- Ta2Ir5Si (P-4m2): r2SCAN ΔHf -0.7 eV per atom
- CuFeRh2O5 (P-6m2): r²SCAN+U shear modulus G 59 GPa, E-modulus 160 GPa
- Mg3VNiCu (F-43m): r2SCAN bulk modulus B 76 GPa
- NbMoO4 (Pca2_1): r²SCAN+U magnetic moment 0.0 μB per atom
- FeRh7Bi16 (P1): r²SCAN+rVV10 max. atomic moment 2.52 Bohr magnetons, saturation magnetisation μ_0M_s 0.00 T, spin polarization ratio at the Fermi energy (absolute value) 0.00 %, FM stabilisation energy against the most favourable competing order -27 meV per magnetic atom
- W4H3 (I-43d), (332) surface: r2SCAN (remark: perhaps lowered by a distortion) surface energy 0.5 J m-2
- Si3B4 (P-1): r2SCAN ΔHf 0.0 eV per atom
- Mn4Ge (I4/m): r2SCAN theoretical energy band gap 0.0 eV